tetragonal Y$_2$PdAg (space group P4/mmm, No. 123)
functional: PBEsol
D(E) averaged from about 0.2 eV below to about 0.2 eV above E$_F$: 0.779 states/eV per atom
mean Fermi velocity ⟨v$_F$⟩: 4.678 10⁵ m/s
Voigt–Reuss–Hill shear modulus: 31.58 GPa
isotropic Young's modulus in the Voigt–Reuss–Hill (VRH) scheme: 84.42 GPa
C$_{11}$: 128.4 GPa
C$_{12}$: 64.54 GPa

Pt4Au3 (space group R-3m)
functional: PET-OMat-S (machine-learned potential)
C$_{44}$: 21.67 GPa
Poisson's ratio (Voigt–Reuss–Hill average): 0.414